DFT results

Within r2SCAN, tantalum interstitial in amorphous SiO<sub>2</sub> (q = +3, ensemble mean over amorphous models, lowest-energy site in each) (remark: this method missed its lab check; a learned potential made the glass) is found to have a distance from Ta to its nearest atom of 1.81 Å.